First-principles data

LaBiO2Se [Cmcm] was studied in r2SCAN+rVV10 (remark: without LO-TO splitting), where its highest phonon wavenumber at q = 0 (without LO–TO splitting) equals 517 1/cm.
Within r2SCAN, CsHfO(AsO4) [Pna21] (remark: without LO-TO splitting) is found to have a highest phonon wavenumber at q = 0 (without LO–TO splitting) of 924 1/cm.
Cs2TeSe2 [Imm2] was studied in r2SCAN+rVV10 (remark: without LO-TO splitting), where its highest phonon wavenumber at q = 0 (without LO–TO splitting) equals 181 1/cm.
Al(HF2)F2 [Cccm] was studied in r2SCAN (remark: without LO-TO splitting), where its highest phonon wavenumber at q = 0 (without LO–TO splitting) equals 1578 1/cm.